{"compound": "amorphous Al46La24B16Si14 oxide", "method": "r2SCAN+rVV10", "remark": "a learned potential made the glass", "mean Z*_Al [e]": 2.74, "mean Z*_B [e]": 2.21, "mean Z*_La [e]": 3.94, "mean Z*_O [e]": -1.92, "mean Z*_Si [e]": 3.15}
{"compound": "CH glass (atomic ratio C:H = 55:45, 2.090 g/cc)", "method": "r2SCAN+rVV10", "remark": "a learned potential made the glass; the glass is under strong stress; this method failed its lab check; its conductivities tend to be low", "κAF(100 K) [W/m·K]": 0.401, "κAF(150 K) [W/m·K]": 0.674, "κAF(200 K) [W/m·K]": 0.913, "κAF(250 K) [W/m·K]": 1.11, "κAF(400 K) [W/m·K]": 1.54, "κAF(500 K) [W/m·K]": 1.71}
{"compound": "Zr₀.₃₂Ta₀.₂₇Al₀.₂₆Hf₀.₁₅O₂ glass", "method": "r2SCAN+rVV10", "remark": "a learned potential made the glass; this method failed its lab check; its conductivities tend to be low", "κAF(600 K) [W/m·K]": 1.05}
{"compound": "arsenic-selenium glass (40 at.% As and 60 at.% Se)", "system": "electrons trapped by the film itself, mean over sites", "method": "hybrid DFT (HSE06)", "remark": "this method missed its lab check; a learned potential made the glass; only 3 of 6 sites gave a value", "unrelaxed charge transition level from E_VBM, -1 → 0 in the -1 geometry [eV]": 0.49, "E_CBM − ε_vert(-1→0) [eV]": 1.35}
{"compound": "gallium indium oxide glass (Ga₀.₉₅In₀.₀₅O₁.₅)", "method": "r2SCAN+rVV10", "remark": "a learned potential made the glass", "density d [g/cm3]": 5.36}
{"compound": "Si₀.₅₈Zn₀.₂₇La₀.₁₅O₁.₆₅ glass", "method": "r2SCAN+rVV10", "remark": "a learned potential made the glass", "mean Z*_La [e]": 3.95, "mean Z*_O [e]": -1.82, "mean Z*_Si [e]": 3.23, "mean Z*_Zn [e]": 2.08}
{"compound": "amorphous Al3O3N", "system": "Ti on Al's site, mean over sites", "method": "hybrid DFT (HSE06)", "remark": "this method failed its lab check in oxides; a learned potential made the glass", "effective U for charge state 0 [eV]": 1.76}
{"compound": "Ti₀.₅₁Nb₀.₃₉Si₀.₁O₂.₁₉ glass", "method": "r2SCAN+rVV10", "remark": "a learned potential made the glass", "volumetric mass density [g/cm3]": 3.934, "E-modulus [GPa]": 84.935, "mean cation coordination number": 5.324, "average bond length d_avg [Å]": 1.915, "formation energy per atom (E_form) [eV per atom]": -3.055}
{"compound": "Si₀.₆₅B₀.₂₇Al₀.₀₈O₁.₈₂ glass", "method": "r2SCAN+rVV10", "remark": "a learned potential made the glass; the cells have voids", "vibrational specific heat (harmonic, T = 500 K) [J g⁻¹ K⁻¹]": 1.02, "vibrational specific heat (harmonic, T = 600 K) [J g⁻¹ K⁻¹]": 1.10}
{"compound": "Sn₀.₆₈Ga₀.₃₂O₁.₈₄ glass", "method": "r2SCAN+rVV10", "remark": "a learned potential made the glass", "volumetric mass density [g/cm3]": 6.179, "E-modulus [GPa]": 124.427, "mean cation coordination number": 5.542, "average bond length d_avg [Å]": 2.020, "formation energy per atom (E_form) [eV per atom]": -1.799}
{"compound": "silicon yttrium aluminum oxynitride glass (Si₀.₇Y₀.₂₄Al₀.₀₆O₀.₇₄N₀.₇₄)", "method": "r2SCAN+rVV10", "remark": "a learned potential made the glass", "vibrational specific heat (harmonic, T = 500 K) [J g⁻¹ K⁻¹]": 0.769, "vibrational specific heat (harmonic, T = 600 K) [J g⁻¹ K⁻¹]": 0.816}
{"compound": "amorphous Al73Hf27 oxynitride with 47% N", "method": "r2SCAN+rVV10", "remark": "a learned potential made the glass", "density d [g/cm3]": 5.44}